We ran HSE06 on an As monovacancy paired with a B-for-Ga substitution in GaAs (energetically preferred configuration in each charge state) and found that its biaxial strain coefficient of the formation energy ((001) plane, tensile strain positive) in charge state +3, Fermi energy at the valence-band maximum is -43 meV/%, its dE_f/dε for uniaxial stress ∥ [110] (ε > 0 in tension, q = +3, E_F = E_VBM, min. over orientations) is -44 meV/% and its maximum strain derivative of the defect formation energy over orientations, uniaxial tension along [110], charge state +3, Fermi level at the VBM is 2 meV/%.
We ran rev-vdW-DF2 on *AlHF → *AlH + *F on Al3Ta(110) (Al-terminated) (remark: this method missed its lab check; the top lies below the separated reactants or products) and found that its barrier height from the adsorbed reactant to the transition state is 0.59 eV.
We ran r2SCAN ΔSCF on r2SCAN+rVV10 geometries on a surface Mo atom (bonded to H and 10 Mo; level with the adsorbate-free surface's top heavy atom; one of 2 alike) beside the adsorbed product of the step NMe2* → MeN=CH2* + H* (earlier: NMe2 is adsorbed alone) on adsorbate-free Mo(110) (at a coverage of 0.89/nm²) (remark: its lab check passed, but had no case like this; the product may have lower forms) and found that its Mo 3d5/2 core-electron binding energy (CEBE) from E_F on a scale anchored to one measured line is 227.75 eV, its Mo 3d5/2 BE shift from the substrate signal is -0.15 eV, its initial-state Mo 3d5/2 chemical shift referenced to the substrate signal is -0.05 eV and its final-state contribution to the Mo 3d5/2 core-level shift relative to the substrate peak is -0.10 eV.
When gaseous [Sn(NEtMe)2]2 is calculated with PBE0-D3(BJ), the electric dipole moment is 0.59 D, the HOMO level is -5.56 eV, the calculated ΔE_HOMO-LUMO is 4.92 eV, the zero-point vibrational energy (ZPVE) is 1160.9 kJ mol⁻¹, the S°(298 K) is 738 J/(mol K) and the calculated harmonic wavenumber of the strongest IR absorption band is 2953 1/cm.
We ran r2SCAN-D4//ωB97X-D3(BJ) on dissociative ionization of gas-phase NH2I by electron impact to give NHI⁺ + H + 2e⁻ (remark: not checked against measurements; a ground state's spin is unsure) and found that its thermodynamic threshold energy at 0 K is 13.28 eV.
We ran HSE06-D3(BJ)//r2SCAN+rVV10 on the reaction Cu* + CO(g) → Cu(CO)* at a top Cu atom (originally bonded to 3 I) on CuI(110) (1.52 nm² cell) (remark: not checked against measurements) and found that its reaction energy of ligand uptake is -0.72 eV.
When the reaction Hf(C2H5)* + F* + Zn(C2H5)2(g) → Hf(C2H5)2* + ZnF(C2H5)(g) at a top Hf atom (originally bonded to 6 F) on a-HfF4 (1.39 nm² supercell) is calculated with RPBE//r2SCAN+rVV10 (remark: not checked against measurements; one site of one small amorphous model), the reaction energy of ligand uptake is 1.56 eV.
When a B-for-Si substitution paired with a B-for-Si substitution in alpha-quartz SiO2 (P3_221) (charge -1, spin 1/2, about C1 symmetry, nucleus: O with 1 B at 1.43 Å and 1 Si at 1.59 Å, 2.39 Å from the atom with the most spin) is calculated with r2SCAN on HSE06 geometries, the ¹⁷O quadrupole coupling constant is -6.04 MHz and the integrated spin magnetization in the atom's Voronoi volume is 0.071 electrons.
When Ni on C's site in 4H-SiC (P63mc) (on the 2a site with 4 Si neighbours at a mean 1.89 Å) is calculated with HSE06 (remark: less sure for a partly filled d or f shell; the host's gap may be too narrow; this method missed its lab check), the charge-state transition level (+/2+) referenced to the VBM is 1.66 eV, the charge-state transition level (+/2+) under the CBM is 1.47 eV, the charge-state transition level (0/+) referenced to the VBM is 1.90 eV, the charge-state transition level (0/+) under the CBM is 1.24 eV, the charge-state transition level (−/0) referenced to the VBM is 2.73 eV and the charge-state transition level (−/0) under the CBM is 0.41 eV.
We ran LAK on r2SCAN geometries on an O vacancy holding one H (charge 0; as H on metal; the missing O was bonded to 3 In and 1 Ga; nearest metals In at 1.8 Å, In at 1.9 Å, In at 2.5 Å, In at 3.3 Å and In at 3.4 Å) in In-Ga-Zn oxide (amorphous, 4:1:1 metal atomic ratio) (remark: not checked against measurements; a learned potential made the glass; it may ionize in a larger cell; this form is never the stable one in HSE06) and found that its root-mean-square width of the entire electron spin resonance spectrum arising from indium, gallium and hydrogen hyperfine interactions is 238.9 mT, its rms EPR linewidth ΔB_rms (whole pattern, In, Ga and H hyperfine structure, top-contributing nucleus left out) is 156.1 mT and its spin-density participation ratio normalised to a cell of about 170 atoms is 0.055.
When a Zn atom (with a share of the trapped electrons; neighbours O at 1.96, 2.01 and 2.10 Å; nearest metal In at 2.75 Å; 1.94 Å from the defect) at an O vacancy holding one H (charge -1; as H on metal; the missing O was bonded to 2 In and 2 Zn; nearest metals In at 1.7 Å, Zn at 1.9 Å, Zn at 2.0 Å, Zn at 2.6 Å and Zn at 3.3 Å) in In-Ga-Zn oxide (amorphous, 1:1:2 metal atomic ratio) is calculated with r2SCAN (remark: a learned potential made the glass; it may ionize in a larger cell; metals trap two of the electrons, and in HSE06 such forms are almost never as stable as charge +1; includes a lasting rearrangement of the glass), the change in atomic-sphere s occupancy Δn_s (same atom, with the defect minus without) is 0.06.
When Mg on Sn's site in rutile SnO2 (P42/mnm) (charge -1, spin 1/2, about Cs symmetry, nucleus: O with 2 Sn at 2.01 to 2.02 Å and 1 Mg at 2.08 Å, 2.92 Å from the atom with the most spin, mean of 2 alike) is calculated with PBEsol on HSE06 geometries, the isotropic hyperfine parameter a for ¹⁷O is -3.07 MHz, the electron–nuclear dipolar coupling constant T for ¹⁷O (A∥ = A_iso + 2T) is -9.77 MHz, the ¹⁷O quadrupole coupling constant is 4.58 MHz and the integrated spin magnetization in the atom's Voronoi volume is 0.065 electrons.
We ran r2SCAN on HfSb (Cmcm) (cell setting with a < b < c) and found that its lattice parameter along the a axis is 3.795 Å, its b-axis lattice constant is 10.401 Å and its lattice parameter c is 13.953 Å.
When an isolated pair of neutral Ga and Lu atoms (lowest electronic state found, relative to the separate atoms) is calculated with scalar-relativistic r2SCAN (remark: not checked against measurements), the E_int at R = 1.4 Å is 28.43 eV, the E_int at R = 1.5 Å is 18.86 eV, the E_int at R = 1.6 Å is 12.44 eV, the E_int at R = 1.8 Å is 5.172 eV, the E_int at R = 2 Å is 1.490 eV and the E_int at R = 2.2 Å is -0.508 eV.
We ran r2SCAN+rVV10 on the reaction SiMe2(NMe2)2 → SiMe2(NMe2)* + NMe2* (dissociative adsorption) on unpassivated TiN(100) surface (1.16 nm² supercell) (remark: not checked against measurements; its electronic state is in doubt) and found that its binding energy before reaction (negative if bound) is -1.43 eV.
When Ru(10-15): cyclo[CCCH(O)CHCH]* → cyclo[CCCCH(O)CH]* + H* is calculated with harmonic transition-state theory on optB88-vdW//rev-vdW-DF2 (remark: the same calculation in rev-vdW-DF2 missed its lab check on barriers), the decadic logarithm of the forward rate coefficient in s⁻¹ at 200 °C is 5.7, the decadic logarithm of the forward rate coefficient in s⁻¹ at 300 °C is 7.1, the decadic logarithm of the forward rate coefficient in s⁻¹ at 400 °C is 8.0 and the log₁₀(k_−1/s⁻¹), reverse step, per site with θ = 1 for each reacting adsorbate, T = 300 °C is 6.9.
When one Rh atom on free-standing monolayer 1H-WS2 with two neighbouring empty S columns (where it lands) is calculated with r2SCAN+rVV10 (remark: this method missed its lab check), the vertical distance from the sheet midplane is 1.92 Å.
When an O atom (neighbours Ga at 1.87 Å (which has 3 O), Zn at 1.93 Å (4 O), In at 2.19 Å (5 O), In at 2.63 Å (4 O); 2.85 Å from the defect) at an O vacancy (charge +1; the missing O was bonded to 2 In and 1 Ga; nearest metals Ga at 1.8 Å, In at 2.1 Å, Zn at 3.3 Å, In at 3.5 Å and In at 3.7 Å) in amorphous InGaZnO4 of low density (4.75 g/cm³) is calculated with LAK on r2SCAN geometries (remark: a learned potential made the glass; this form is never the stable one in HSE06), the atomic s spin population ρ_s in the PAW sphere is 0.010 electrons and the p contribution to the atom's net spin in its projector augmented-wave (PAW) sphere is 0.088 electrons.
When the gas-phase reaction Ga(NMe2)2(OH) → Ga(NMe2)(OH) + NMe2 is calculated with PBE0-D3(BJ), the Ga-N bond length to the leaving ligand in the reactant is 1.810 Å, the total bond order to the leaving ligand (Wiberg-Mayer analysis) is 0.92, the relaxed bond force constant k_relaxed for the bond that dissociates is 371 N/m, the Σq_Bader over the atoms of the leaving ligand, reactant state is -0.54 e and the electronic bond dissociation energy without fragment relaxation is 300 kJ mol⁻¹.
We ran RPBE-D3(0) on r2SCAN+rVV10 geometries on a single chlorine atom on a pristine suspended single-layer 1H-WS2 membrane (remark: r2SCAN+rVV10 missed the one such barrier measured; the atom probably desorbs more easily than it passes; partly strain, at r2SCAN+rVV10's lattice constant) and found that its energy barrier for passing through the sheet from the landing site is 8.82 eV.
We ran PBEsol with a finer k-mesh on r2SCAN+rVV10 geometries on a short-circuited Mo(110)/wurtzite AlN(0001)/Mo(110) capacitor (single-domain film of 12 cation layers, sharp interfaces, bcc Mo electrodes strained to the film lattice) (remark: the same calculation in r2SCAN+rVV10 missed its lab check; includes any change in the interface's bonding) and found that its Δφ_Bn on switching P from pointing toward the electrode to pointing away from it is -0.55 eV.
We ran r2SCAN+rVV10 on the removal of one surface atom as SiCl2(g) on Si(111), with one H on each top Si atom, after replacing 2.6 H per nm² by Cl (1.15 nm² cell) (remark: not checked against measurements; an upper bound) and found that its lowest removal energy found among the sites, with any ligands supplied by the surface is 6.56 eV.
When the gas-phase dissociation SnMe3(SiMe3)⁺ → SnMe3⁺ + SiMe3 is calculated with ωB97M-V//ωB97X-D3(BJ) (remark: not checked against measurements), the dissociation energy (T = 0 K) is 1.68 eV.
We ran transition-state theory on rev-vdW-DF2//r2SCAN+rVV10 on the reaction [C2H5S]* + HfCl4 → Cl* + [C2H5S]HfCl3* at a full inhibitor layer of ethanethiol (bound by EtSH → C2H5S* + ½ H2; 6.1 per nm²), less one molecule per cell, on clean tungsten (110) surface (1.48 nm² surface unit cell, gas-phase pressure of 10 Pa) (remark: not checked against measurements; from a constrained structure, not a true saddle; the top may be a constrained point on the way into the layer; with estimated vibrations) and found that its log10 k_fwd (k_fwd in s⁻¹, adsorbed reactant) at 250 °C is 6.8.